r2SCAN meta-GGA run on Co₂TiGe [Fm3̄m] finished: V/N = 12.2 Å³ per atom
r2SCAN+U+rVV10 run on V₃Si₂O₈ [Cmce] finished: V/N = 10.0 Å³ per atom
r2SCAN+U run on Magnéli phase V₈O₁₅ finished: compression modulus = 207 GPa
the Bethe-Salpeter equation for an X-ray absorption spectrum (on r2SCAN's bands) run on K2NiF4-type Ba₂ZrO₄ (remark: at one of O's 2 sites) finished: σ_abs at the first O K-edge XAS peak (BSE) = 2.10 Mb
r2SCAN meta-GGA run on Y₂Ni(001) [Pnma], NM calculation finished: surface energy = 1.01 J/m2
r2SCAN meta-GGA run on SrNi₅As₃(001) [Cmcm], NM calculation finished: surface energy = 1.29 J/m2
r2SCAN meta-GGA run on D024 HfPd₃ [P6₃/mmc] finished: minimum over directions of the r2SCAN phonon-limited resistivity ρ at 300 K = 10.20 μΩ cm
r2SCAN meta-GGA run on TiSnO₄ [Cmmm] finished: calculated smallest direct gap = 2.19 eV
HSE06 hybrid DFT run on TaNbO₄ [C2/m] finished: static k value = 13.5
r2SCAN+rVV10 run on Sr₂AuSb(111) [Fm3̄m] finished: surface energy = 0.65 J/m2
HSE06 hybrid DFT run on Na₂HgSiTe₄ [I4̄2m] finished: calculated smallest direct gap = 0.99 eV
HSE06 hybrid DFT run on LiFePO4 [Pnma], temperature: 300 (remark: without scattering by spins) finished: highest principal lattice thermal conductivity at 300 K from the Peierls–Boltzmann equation with the HSE06 hybrid functional = 3.37 W/m-K, average isotopically pure lattice thermal conductivity at 300 K (BTE, HSE06) = 2.58 W/m-K, lattice thermal conductivity κa at 300 K (Boltzmann transport, HSE06 hybrid functional) = 1.81 W/m-K, lattice contribution to the thermal conductivity along b at 300 K (Boltzmann transport, HSE06 hybrid functional) = 3.37 W/m-K, component of the lattice thermal conductivity tensor along c at 300 K (DFT-HSE06, BTE) = 2.52 W/m-K
r2SCAN meta-GGA run on Er₄Pb₂C [I4/mmm] (remark: 4f moments left out) finished: net spin moment = 0.00 Bohr magnetons per atom
r2SCAN+rVV10 run on Cu₂ZnSnTe₂Se₂(110) [C2] finished: surface energy = 0.50 J/m2
r2SCAN meta-GGA run on Mn₅Ga₂Si [Cmcm] finished: shear modulus = 70 GPa, modulus of elasticity in tension = 169 GPa
r2SCAN+rVV10 run on Hf2Se [P63/mmc] finished: shear modulus = 76 GPa, modulus of elasticity in tension = 191 GPa
r2SCAN meta-GGA run on Heusler Fe₂TiAl finished: V/N = 12.1 Å³ per atom
AMSET without the carriers' screening of phonons (r2SCAN's bands fitted to HSE06's, with spin-orbit coupling) run on MgCdSeS [Pna2₁], temperature: 600, bands: hse06, carriers: electrons, doping: 19 finished: AMSET-calculated electron mobility μe at 600 K = 53 cm2/V·s, second-best-axis μn at 600 K computed with AMSET = 53 cm2/V·s, POP share of the total electron scattering rate at 600 K (pure crystal) = 96 %, polar optical phonon scattering rate of electrons in the pure crystal at 600 K = 140.9 per ps, AMSET-calculated mobility at 600 K for an electron concentration of 10¹⁹ cm⁻³ = 43 cm2/V·s, electrical conductivity at an electron concentration of 10¹⁹ cm⁻³ and 600 K (AMSET) = 69 S/cm
r2SCAN meta-GGA run on Ca₄ZrN₄ [P1̄] finished: lattice thermal conductivity along the a axis at 300 K from the Boltzmann transport equation with r2SCAN = 7.29 W/m-K, κ_lat,b (300 K, BTE, r2SCAN) = 7.08 W/m-K, phonon thermal conductivity along the c axis at 300 K from r2SCAN Boltzmann transport calculations = 6.87 W/m-K, r2SCAN BTE mean free path Λ50 at 50% thermal conductivity accumulation at 300 K = 45.6 nm, lattice contribution to the thermal conductivity at 300 K (directional average, single isotope per element, r2SCAN + BTE) = 7.23 W/m-K, four-phonon (4ph) share of scattering among the phonons responsible for heat transport at 300 K from the Peierls–Boltzmann equation in r2SCAN = 3.2 %
r2SCAN meta-GGA run on scheelite-type HfSiO₄ finished: net spin moment = 0.00 Bohr magnetons per atom
HSE06 hybrid DFT run on BeB₂C₂ [Pmmn] finished: ΔHf = -0.13 eV per atom
phonons alone in r2SCAN, at 300 K run on Sc₅AsSe₅ [C2/m] finished: electron mean free path λ at 300 K (r2SCAN, with any SOC correction) = 8.3 nm, phonon contribution to the electrical resistivity at 300 K at the r2SCAN level, with any spin-orbit coupling (SOC) correction included = 28.45 μΩ cm
r2SCAN meta-GGA run on Ni₉In₃H₂ [P3̄m1] finished: compression modulus = 180 GPa
r2SCAN, with independent particles run on CaAuBi [P63mc] finished: extinction coefficient k of the film at 193 nm = 1.95, refractive index n of the film at 193 nm = 1.45, layer thickness d (OD = 3, λ = 193 nm) = 56 nm